First-principles data

unsupported (001) nanosheet comprising 6 cationic layers of m-ZrO$_2$ (P21/c), 1 Hf_Zr in a bare 2×1 cell of 54 Å², dopants in the first cation layer
functional: LDA on r2SCAN+rVV10 geometries
remark: not checked against measurements
solution energy (taking up monoclinic HfO2 and giving off monoclinic ZrO2): 0.102 eV per Hf
dopant-induced shift in the vacuum-level step ΔE$_{vac}$ (dopant side minus far side): 0.04 eV